First-principles data

When trigonal Ti$_{2}$TaNbC$_{2}$ [P3m1] is calculated with HSEsol, the N(E) within ~0.4 eV of E$_{F}$ is 0.518 states/eV per atom. When trigonal Sr$_{3}$Pd$_{4}$Bi$_{2}$Sb$_{2}$ [P-3m1] is calculated with r²SCAN-L, the N(E) within ~0.4 eV of E$_{F}$ is 0.358 states/eV per atom. We ran DFT (LDA) on cubic FeCo$_{2}$Ga [Fm-3m] and found that its N(E) within ~0.4 eV of E$_{F}$ is 0.705 states/eV per atom, its spin polarisation of the electronic states near the Fermi level is -34.07 % and its highest spin magnetic moment among all atomic sites is 2.668 μ_B. When monoclinic Hf$_{3}$Fe$_{8}$Ga [Cm] is calculated with vdW-DF2, the N(E) within ~0.4 eV of E$_{F}$ is 0.969 states/eV per atom, the spin polarisation of the electronic states near the Fermi level is -11.17 % and the highest spin magnetic moment among all atomic sites is 1.558 μ_B. We ran DFT (LDA) on Mn substituting for Sc (next to 3 In, 3 Sb and 2 Sc) in Sc10In3Sb3 [P-62m] (1 in 20) and found that its N(E) within ~0.4 eV of E$_{F}$ is 0.898 states/eV per atom, its spin polarisation of the electronic states near the Fermi level is -0.91 %, its total magnetization of the cell is 2.719 μ_B and its highest spin magnetic moment among all atomic sites is 3.194 μ_B. When Ta substituting for Hf in Y2HfN3 [P-3m1] (1 in 4) is calculated with DFT-PBEsol, the N(E) within ~0.4 eV of E$_{F}$ is 0.219 states/eV per atom. We ran WC on a neutral ruthenium vacancy (VRu) (next to 4 Al and 4 Nb) in tetragonal TiNb$_{2}$Ru$_{6}$Al$_{3}$ [I4/mmm] (24-atom host supercell) and found that its N(E) within ~0.4 eV of E$_{F}$ is 0.412 states/eV per atom. We ran rev-vdW-DF2 on Sb substituting for Al in B2 RuAl [Pm-3m] (25% Sb) and found that its N(E) within ~0.4 eV of E$_{F}$ is 0.473 states/eV per atom. When Co substituting for Rh in NbRhSi [Pnma] (1 in 8) is calculated with DFT-PBEsol, the N(E) within ~0.4 eV of E$_{F}$ is 0.441 states/eV per atom. When a neutral In vacancy in Ag5InSn [C2/c] (28-atom cell) is calculated with DFT-r2SCAN, the N(E) within ~0.4 eV of E$_{F}$ is 0.270 states/eV per atom. We ran DFT-HSE06 on tetragonal YSi$_{3}$ [I4/mmm] and found that its N(E) within ~0.4 eV of E$_{F}$ is 0.299 states/eV per atom. We ran DFT-r2SCAN on a neutral silicon vacancy (VSi) (4-fold site) in orthorhombic NpIr$_{2}$Si$_{2}$ [Cmme] (30-atom host supercell) (remark: not the ground state) and found that its N(E) within ~0.4 eV of E$_{F}$ is 0.620 states/eV per atom, its spin polarisation of the electronic states near the Fermi level is 31.14 %, its total magnetization of the cell is 21.59 μ_B and its highest spin magnetic moment among all atomic sites is 3.590 μ_B.